SevenNet-l3i5 (machine-learned potential) gives Co₄TaTi₃ (space group P4/mmm) a Hill shear modulus of 21.22 GPa, a polycrystalline Young's modulus (Hill) of 61.18 GPa, a c11 of 196.3 GPa, a c12 of 166.8 GPa, a c13 of 161.2 GPa and a c33 of 198.3 GPa.
MACE-MPA-0 (machine-learned potential) gives AsHLi₂S₄ (space group P1) a Hill shear modulus of 9.47 GPa, a polycrystalline Young's modulus (Hill) of 24.04 GPa, a Voigt-Reuss-Hill Poisson ratio ν_VRH of 0.270, a longitudinal wave speed cL in a polycrystal of 3.711 km s⁻¹, an isotropic aggregate VS of 2.084 km s⁻¹ and a ΘD (elastic) of 251.2 K.
MACE-MPA-0 (machine-learned potential) predicts that AgCSc₂Sn (space group P4/mmm) (on the lattice of MgSc2CSn) has a Hill shear modulus of 66.08 GPa, a polycrystalline Young's modulus (Hill) of 163.2 GPa, a c11 of 193.8 GPa, a c12 of 59.05 GPa, a c13 of 53.61 GPa and a c33 of 202.1 GPa.
PET-MAD-S 1.6 (machine-learned potential) predicts that CaO₆PRaSc (space group F-43m) has a Hill shear modulus of 67.28 GPa, a polycrystalline Young's modulus (Hill) of 179.2 GPa, a c11 of 301.1 GPa, a c12 of 115.9 GPa, a c44 of 54.20 GPa and a Voigt-Reuss-Hill Poisson ratio ν_VRH of 0.332.
MACE-MPA-0 (machine-learned potential) gives Fe₅Sn₇ (space group I4mm) a Hill shear modulus of 38.48 GPa, a polycrystalline Young's modulus (Hill) of 99.63 GPa, a c11 of 132.3 GPa, a c12 of 71.61 GPa, a c13 of 48.17 GPa and a c33 of 129.4 GPa.
GAM gives B6PBi3Sb2 (space group P3m1) a Hill shear modulus of 79.64 GPa, a polycrystalline Young's modulus (Hill) of 183.7 GPa, a c11 of 199.3 GPa, a c12 of 39.37 GPa, a c13 of 22.87 GPa and a c33 of 225.7 GPa.
MACE-MPA-0 (machine-learned potential) gives AgLa₂Sm (space group I4/mmm) (remark: not the ground state) a Hill shear modulus of 19.87 GPa, a polycrystalline Young's modulus (Hill) of 50.62 GPa, a c11 of 63.92 GPa, a c12 of 24.87 GPa, a c13 of 27.71 GPa and a c33 of 48.84 GPa.
DFT-LDA gives Ba₂IKO₆ (space group Fm-3m) a Hill shear modulus of 45.77 GPa, a polycrystalline Young's modulus (Hill) of 118.7 GPa, a c11 of 216.9 GPa, a c12 of 37.75 GPa and a c44 of 28.17 GPa.
PET-OMat-S (machine-learned potential) predicts that CaAg2 (space group P6/mmm) has a Hill shear modulus of 15.16 GPa, a polycrystalline Young's modulus (Hill) of 40.36 GPa, a c11 of 82.71 GPa, a c12 of 54.78 GPa, a c13 of 23.82 GPa and a c33 of 37.55 GPa.
SevenNet-0 (machine-learned potential) predicts that Co₂Ge₃Hf₃V (space group Amm2) has a Hill shear modulus of 42.40 GPa, a polycrystalline Young's modulus (Hill) of 117.1 GPa, a Voigt-Reuss-Hill Poisson ratio ν_VRH of 0.381, a longitudinal wave speed cL in a polycrystal of 4.518 km s⁻¹, an isotropic aggregate VS of 1.980 km s⁻¹ and a ΘD (elastic) of 265.6 K.
MACE-MPA-0 (machine-learned potential) predicts that Zr3Ni4 (space group I4/mmm) has a Hill shear modulus of 47.76 GPa, a polycrystalline Young's modulus (Hill) of 125.3 GPa, a c11 of 164.5 GPa, a c12 of 96.50 GPa, a c13 of 82.85 GPa and a c33 of 150.3 GPa.
GGA-PBEsol gives ordered Pb₂MgSe₂.₅Te₀.₅ (space group P-3m1) (on the lattice of Pb4Cd2Se5Te) a Hill shear modulus of 28.05 GPa, a polycrystalline Young's modulus (Hill) of 71.09 GPa, a c11 of 82.82 GPa, a c12 of 30.66 GPa and a c13 of 37.74 GPa.
SevenNet-l3i5 (machine-learned potential) gives F₆GaTl (space group R-3) a Hill shear modulus of 23.80 GPa, a polycrystalline Young's modulus (Hill) of 55.37 GPa, a c11 of 51.99 GPa, a c12 of -2.63 GPa, a c13 of 25.35 GPa and a c33 of 71.34 GPa.
SG4 predicts that CaMgSb₂ (space group I4/mmm) has a Hill shear modulus of 30.45 GPa, a polycrystalline Young's modulus (Hill) of 73.51 GPa, a c11 of 91.28 GPa, a c12 of 38.32 GPa, a c13 of 17.90 GPa and a c33 of 60.33 GPa.
SevenNet-l3i5 (machine-learned potential) gives BeMg₄Se₃Te₂ (space group Imm2) a Hill shear modulus of 17.82 GPa, a polycrystalline Young's modulus (Hill) of 46.70 GPa, a Voigt-Reuss-Hill Poisson ratio ν_VRH of 0.310, a longitudinal wave speed cL in a polycrystal of 4.242 km s⁻¹, an isotropic aggregate VS of 2.226 km s⁻¹ and a ΘD (elastic) of 245.2 K.
EAM (force field) gives AlCoCu (space group P3m1) a Hill shear modulus of 31.48 GPa, a polycrystalline Young's modulus (Hill) of 84.40 GPa, a c11 of 133.8 GPa, a c12 of 63.95 GPa, a c13 of 58.10 GPa and a c33 of 169.3 GPa.
EAM (force field) gives Au₂Ni (space group Cmmm) (Cmmm order) (remark: doubtful: it relaxed to a cell whose proportions differ from the given one's by over 8%) a Hill shear modulus of 38.03 GPa, a polycrystalline Young's modulus (Hill) of 105.6 GPa, a Γ-point frequency of the computational cell's topmost phonon branch of 175.0 cm-1, a ΔE relative to the I4/mmm configuration of 5.112 meV per atom, a Voigt-Reuss-Hill Poisson ratio ν_VRH of 0.388 and a longitudinal wave speed cL in a polycrystal of 3.544 km s⁻¹.
PET-OMAD-S+D3(BJ) (machine-learned potential) gives Cd₆HgSe₇ (space group R3m) a Hill shear modulus of 13.25 GPa, a polycrystalline Young's modulus (Hill) of 36.85 GPa, a c11 of 79.07 GPa, a c12 of 47.16 GPa, a c13 of 42.63 GPa and a c33 of 83.27 GPa.
PET-OMat-S (machine-learned potential) gives Hf₂SZr (space group Cmcm) a Hill shear modulus of 41.35 GPa, a polycrystalline Young's modulus (Hill) of 111.1 GPa, a Voigt-Reuss-Hill Poisson ratio ν_VRH of 0.344, a longitudinal wave speed cL in a polycrystal of 4.087 km s⁻¹, an isotropic aggregate VS of 1.994 km s⁻¹ and a ΘD (elastic) of 249.2 K.
MACE-MPA-0 (machine-learned potential) gives Al₅Pt₂Rh (space group P3m1) a Hill shear modulus of 29.78 GPa, a polycrystalline Young's modulus (Hill) of 82.24 GPa, a c11 of 158.9 GPa, a c12 of 86.45 GPa, a c13 of 83.43 GPa and a c33 of 221.3 GPa.
GGA-PBEsol gives Cs2PbF6 (space group Fm-3m) a Hill shear modulus of 5.01 GPa, a polycrystalline Young's modulus (Hill) of 13.31 GPa, a c11 of 19.66 GPa, a c12 of 9.51 GPa and a c44 of 4.97 GPa.
SevenNet-l3i5 (machine-learned potential) gives ordered CaSi₀.₂₅Ge₀.₇₅ (space group Cm) a Hill shear modulus of 25.35 GPa, a polycrystalline Young's modulus (Hill) of 63.66 GPa, a Voigt-Reuss-Hill Poisson ratio ν_VRH of 0.256, a longitudinal wave speed cL in a polycrystal of 4.761 km s⁻¹, an isotropic aggregate VS of 2.727 km s⁻¹ and a ΘD (elastic) of 309.5 K.
PET-OMat-S (machine-learned potential) predicts that Co₃Ni₇PdPt (space group Fmmm) has a Hill shear modulus of 90.31 GPa, a polycrystalline Young's modulus (Hill) of 232.2 GPa, a Voigt-Reuss-Hill Poisson ratio ν_VRH of 0.285, a longitudinal wave speed cL in a polycrystal of 5.337 km s⁻¹, an isotropic aggregate VS of 2.925 km s⁻¹ and a ΘD (elastic) of 428.2 K.
MACE-MPA-0 (machine-learned potential) gives Co₂Rh₂Ru₃ (space group C2/m) a Hill shear modulus of 146.5 GPa, a polycrystalline Young's modulus (Hill) of 371.9 GPa, a Voigt-Reuss-Hill Poisson ratio ν_VRH of 0.270, a longitudinal wave speed cL in a polycrystal of 6.442 km s⁻¹, an isotropic aggregate VS of 3.619 km s⁻¹ and a ΘD (elastic) of 506.0 K.
WC gives Rb2PdH6 (space group Fm-3m) a Hill shear modulus of 7.35 GPa, a polycrystalline Young's modulus (Hill) of 18.75 GPa, a c11 of 24.12 GPa, a c12 of 8.85 GPa and a c44 of 7.16 GPa.
GGA-PBEsol gives Hg₃Mg₃Se₅Te (space group P3m1) (on the lattice of Cd3Hg3Se5Te) a Hill shear modulus of 14.41 GPa, a polycrystalline Young's modulus (Hill) of 38.60 GPa, a c11 of 64.90 GPa, a c12 of 31.72 GPa, a c13 of 25.46 GPa and a c33 of 65.63 GPa.
GGA-PBEsol predicts that AgCuZnSiTe4 (space group I-4) has a Hill shear modulus of 20.96 GPa, a polycrystalline Young's modulus (Hill) of 55.59 GPa, a c11 of 70.71 GPa, a c12 of 42.54 GPa, a c13 of 45.24 GPa and a c33 of 72.11 GPa.
MACE-MPA-0+D3(BJ) (machine-learned potential) predicts that S₂Sn (space group P4₂/nmc) has a Hill shear modulus of 13.14 GPa, a polycrystalline Young's modulus (Hill) of 34.28 GPa, a c11 of 83.63 GPa, a c12 of 12.15 GPa, a c13 of 20.90 GPa and a c33 of 25.73 GPa.
SevenNet-0 (machine-learned potential) gives AgAl₆Co (space group R3m) a Hill shear modulus of 28.26 GPa, a polycrystalline Young's modulus (Hill) of 76.50 GPa, a c11 of 146.9 GPa, a c12 of 84.20 GPa, a c13 of 58.23 GPa and a c33 of 108.0 GPa.
r²SCAN predicts that TiRu3 (space group Pm-3m) (remark: doubtful) has a Hill shear modulus of 111.0 GPa, a Voigt-Reuss-Hill Poisson ratio ν_VRH of 0.318, a longitudinal wave speed cL in a polycrystal of 6.316 km s⁻¹, an isotropic aggregate VS of 3.264 km s⁻¹ and a ΘD (elastic) of 451.5 K.
PET-OMAD-S (machine-learned potential) predicts that Cd2Sn2STe3 (space group P4/mmm) has a Hill shear modulus of 21.92 GPa, a polycrystalline Young's modulus (Hill) of 57.32 GPa, a c11 of 86.44 GPa, a c12 of 50.46 GPa, a c13 of 23.32 GPa and a c33 of 83.76 GPa.
PET-OMAD-S+D3(BJ) (machine-learned potential) predicts that AsPTe₃ (space group C2/m) has a Hill shear modulus of 24.12 GPa, a polycrystalline Young's modulus (Hill) of 63.73 GPa and a Voigt-Reuss-Hill Poisson ratio ν_VRH of 0.321.